Q: What does r²SCAN+rVV10 give for the band of the Si-N stretch of NH2 bonded to Si (3 modes per cell) at the reacting site before the step N-H* + Mo(NtBu)2(NMe2)2 → N-Mo(NtBu)2(NMe2)* + HNMe2 on (0001) surface of β-Si3N4 bearing 6.0 NH2 and 6.0 NH per square nanometer (1.5 nm² cell) (remark: such values missed their lab check in r2SCAN+rVV10)?
A: The harmonic frequency ω of the band's lowest-frequency mode is 833 cm^-1, the ω_harm (highest mode of the band) is 846 cm^-1, the harmonic infrared absorption frequency for surface-normal polarisation is 846 cm^-1 and the harmonic IR band position for light polarized parallel to the surface is 833 cm^-1.

Q: What does r²SCAN+rVV10 give for the band of the O-H stretch of OH bonded to Si (2 modes per cell) at the reacting site after the step O-Hf(C5H5)2Cl* + H2O → O-Hf(C5H5)2(OH)* + HCl (earlier: HfCp2Cl2 binds at O-H and loses Cl as HCl) on Q³ α-cristobalite SiO2(101) surface (4.9 SiOH nm⁻²) (1.6 nm² cell) (remark: such values missed their lab check in r2SCAN+rVV10; the product may have lower forms)?
A: The harmonic frequency ω of the band's lowest-frequency mode is 3808 cm^-1, the ω_harm (highest mode of the band) is 3821 cm^-1, the harmonic infrared absorption frequency for surface-normal polarisation is 3818 cm^-1 and the harmonic IR band position for light polarized parallel to the surface is 3813 cm^-1.

Task: estimate the r²SCAN+rVV10 result for the band of the scissor of CH2 bonded to C and N (mixed with the antisymmetric deformation of CH3 bonded to N; antisymmetric deformation of CH3 bonded to C; 4 modes per cell) at the reacting site after the step Hf(NEtMe)4 → Hf(NEtMe)3* + NEtMe* on bare Ge(100), with buckled dimers (p(2×2)) (1.3 nm² cell) (remark: the product may have lower forms).
Answer: harmonic frequency ω of the band's lowest-frequency mode 1452 cm^-1 and ω_harm (highest mode of the band) 1501 cm^-1

Q: What does r²SCAN+rVV10 give for the band of the bend of OH bonded to two Zr (the highest in wavenumber of 4 such; 4 modes per cell) on hydroxylated monoclinic ZrO2(001) (bridging OH density 7.5 nm⁻²) (1.1 nm² cell) (remark: such values missed their lab check in r2SCAN+rVV10)?
A: The harmonic frequency ω of the band's lowest-frequency mode is 1036 cm^-1 and the ω_harm (highest mode of the band) is 1040 cm^-1.

Task: estimate the r²SCAN+rVV10 result for the band of the bend of SiH bonded to three Si (2 modes per cell) at the reacting site after the step Cl* + H* → HCl(g) (at two top atoms that face each other across a trough (Ge-Cl and Ge-H)) on Si(110) covered with hydrogen except at the reacting site (1.3 nm² cell) (remark: the product may have lower forms).
Answer: harmonic frequency ω of the band's lowest-frequency mode 622 cm^-1 and ω_harm (highest mode of the band) 630 cm^-1

Q: What does r²SCAN+rVV10 give for the band of the rock of CH3 bonded to Si (the highest in wavenumber of 3 such; 3 modes per cell) at the reacting site after the step O-H* + SiMe3(NMe2) → O-SiMe3* + HNMe2 on GaAs(110) slab with a single H adsorbed on every top-layer As and a single OH on every top-layer Ga (1.4 nm² cell) (remark: the product may have lower forms)?
A: The harmonic frequency ω of the band's lowest-frequency mode is 845 cm^-1, the ω_harm (highest mode of the band) is 866 cm^-1, the harmonic infrared absorption frequency for surface-normal polarisation is 846 cm^-1 and the harmonic IR band position for light polarized parallel to the surface is 854 cm^-1.